When Li2AuBi (F-43m) (r2SCAN structure) is calculated with DFT (PBEsol) (remark: the lattice has imaginary phonons at 295 K in one or more functionals), the average carrier speed at the Fermi level is 9.32 ×10⁵ m/s.
We ran rev-vdW-DF2//r²SCAN+rVV10 on the reaction MoO2Cl2 → MoOCl2* + O* (dissociative adsorption) on clean Cu(111) (0.88 nm² cell) (remark: not checked against measurements; a structure isn't fully relaxed) and found that its reaction energy relative to the separated reactants is 0.15 eV.
We ran rev-vdW-DF2 on the dissociation of CH3C* into CH3* and C* on Si-terminated RhSi(011) (MnP structure, lattice parameters b < a < c) (remark: this method missed its lab check) and found that its Ea from the adsorbed reactant is 1.82 eV.
When hydrogen interstitial at the Σ5 (310)[001] symmetric tilt GB in RuAl (CsCl structure type) (one solute atom per 0.84 nm²) is calculated with RPBE (remark: not checked against measurements), the interstitial segregation energy from bulk RuAl at the lowest-energy segregation site (negative if exothermic) is -0.45 eV.